When the (11-20) surface of La2GaAl2Ge (space group P-6m2) (6.5 Å film) is calculated with PET-OMAD-S (machine-learned potential), the surface formation energy is 0.99 J/m².
When the (11-20) facet of HfNbCSn (space group P-3m1, No. 164) (6.5 Å thin film) is calculated with SG4 (remark: doubtful: it includes the strain energy of another functional's geometry), the surface formation energy is 2.41 J/m².
When the (10-10) surface of CaCuSn (space group P-62m) (19.1 Å film) is calculated with HSE06 (remark: doubtful: it includes the strain energy of another functional's geometry), the surface formation energy is 0.89 J/m².
When the (110) facet of CsCl-type LuCd (space group Pm-3m, No. 221) (15.3 Å thin film) is calculated with PET-MAD-S 1.6 (machine-learned potential), the surface formation energy is 1.24 J/m².
We ran EAM (force field) on the (010) facet of Co-Pt-Cu compound Co₂Pt₂Cu (space group Imm2, No. 44) (5.4 Å thin film) and found that its surface formation energy is 2.35 J/m².
We ran PBEsol on the (0001) facet of copper nickel germanide Cu₂Ni₃Ge₂ (space group R-3m, No. 166) (12.3 Å thin film) and found that its surface formation energy is 1.32 J/m².
We ran HISS on the (001) facet of ordered Ba₀.₅Ca₀.₅ (space group P4/nmm, No. 129) (9.0 Å thin film) (remark: doubtful: it includes the strain energy of another functional's geometry) and found that its surface formation energy is 0.29 J/m².
We ran PBEsol on the (001) facet of lithium tin fluoride Li₂SnF₆ (space group P4₂/mnm, No. 136) (18.4 Å thin film) and found that its surface formation energy is 0.24 J/m².
We ran r²SCAN+SOC on the (11-20) surface of Nb2CN (space group P63/mmc) (6.2 Å film) (remark: doubtful: it includes the strain energy of another functional's geometry) and found that its surface formation energy is 2.39 J/m².
When the (110) facet of tantalum tungsten nitride TaWN₂ (space group Cmc2₁, No. 36) (12.2 Å thin film) is calculated with PET-OMAD-S (machine-learned potential), the surface formation energy is 2.46 J/m².
We ran r2SCAN on the (100) facet of Rh-Co compound RhCo (space group I4₁/amd, No. 141) (7.2 Å thin film) (remark: doubtful) and found that its surface formation energy is 2.31 J/m².
When the (001) surface of Ni4Au2Si7 (space group C2/m) (7.5 Å film) is calculated with HSE06 (remark: doubtful: it includes the strain energy of another functional's geometry), the surface formation energy is 1.95 J/m².
When the (11-20) facet of strontium aluminum arsenide SrAl₂As₂ (space group P6₃/mmc, No. 194) (8.0 Å thin film) is calculated with MACE-MPA-0 (machine-learned potential), the surface formation energy is 0.64 J/m².
We ran r2SCAN on the (100) surface of W2Mo9 (space group C2/m) (9.6 Å film) and found that its surface formation energy is 3.32 J/m².
We ran SOGGA on the (11-20) facet of Sc-Au-In compound Sc₄Au₃In (space group R-3m, No. 166) (12.0 Å thin film) (remark: doubtful: it includes the strain energy of another functional's geometry) and found that its surface formation energy is 1.29 J/m².
When the (110) facet of La₅PSe₄ (space group I4/mmm, No. 139) (9.0 Å thin film) is calculated with PET-MAD-S 1.6 (machine-learned potential), the surface formation energy is 0.59 J/m².
We ran PET-MAD-S 1.6 (machine-learned potential) on the (010) facet of Ti-Al compound TiAl₂ (space group Pmmn, No. 59) (3.7 Å thin film) and found that its surface formation energy is 1.55 J/m².
We ran r2SCAN on the (11-20) facet of magnesium lanthanum niobium oxide MgLa₂NbO₆ (space group R-3, No. 148) (8.6 Å thin film) and found that its surface formation energy is 1.04 J/m².
We ran r²SCAN-L on the (100) surface of PtNiSi (space group P4/nmm) (12.4 Å film) (remark: doubtful: it includes the strain energy of another functional's geometry) and found that its surface formation energy is 1.76 J/m².
We ran r²SCAN+rVV10 on the (100) facet of Cr-Ru compound CrRu₂ (space group Pnma, No. 62) (5.1 Å thin film) (remark: doubtful: it includes the strain energy of another functional's geometry) and found that its surface formation energy is 3.34 J/m².
We ran SevenNet-l3i5 (machine-learned potential) on the (100) facet of eta-UO₃ (5.2 Å thin film) and found that its surface formation energy is 0.34 J/m².
When the (110) facet of Pt-Ni-Al compound Pt₂Ni₃Al₅ (space group P4/mmm, No. 123) (6.3 Å thin film) is calculated with HISS (remark: doubtful: it includes the strain energy of another functional's geometry), the surface formation energy is 1.55 J/m².
We ran PBEsol+D3 on the (010) facet of CuAlSTe (space group Cc, No. 9) (15.9 Å thin film) (remark: doubtful: it includes the strain energy of another functional's geometry) and found that its surface formation energy is 0.66 J/m².
When the (110) facet of cesium gold carbide CsAuC₂ (space group P4/mmm, No. 123) (16.7 Å thin film) is calculated with HSE06, the surface formation energy is 0.11 J/m².
We ran PBEsol on the (110) facet of Y-Ni compound Y₂Ni₃ (space group Cmce, No. 64) (4.4 Å thin film) and found that its surface formation energy is 1.70 J/m².
When the (010) facet of CdSbO₂Cl (space group P2₁/m, No. 11) (10.0 Å thin film) is calculated with LDA (remark: doubtful: it includes the strain energy of another functional's geometry), the surface formation energy is 0.82 J/m².
We ran PBEsol on the (100) surface of BaYb2NiO5 (space group Immm) (7.4 Å film) (remark: doubtful: the cells may be in different spin or electronic states, so their differences needn't come from the stated change) and found that its surface formation energy is 1.26 J/m².
When the (100) facet of Ta-Nb-Sn compound TaNbSn (space group I4mm, No. 107) (5.3 Å thin film) is calculated with HISS+SOC (remark: doubtful: it includes the strain energy of another functional's geometry), the surface formation energy is 2.50 J/m².
We ran mBEEF on the (001) facet of V-W compound VW (space group Imma, No. 74) (17.4 Å thin film) (remark: doubtful: it includes the strain energy of another functional's geometry) and found that its surface formation energy is 3.06 J/m².
When the (100) facet of TlNbOF₄ (space group C2, No. 5) (9.3 Å thin film) is calculated with HSE06 (remark: doubtful: it includes the strain energy of another functional's geometry), the surface formation energy is 0.09 J/m².
When the (100) facet of Nb-W compound NbW₂ (space group Cmmm, No. 65) (9.6 Å thin film) is calculated with r2SCAN, the surface formation energy is 3.79 J/m².
We ran PET-OMat-S (machine-learned potential) on the (110) facet of Ti-Fe-Rh compound Ti₄FeRh (space group P4/mmm, No. 123) (6.4 Å thin film) and found that its surface formation energy is 1.86 J/m².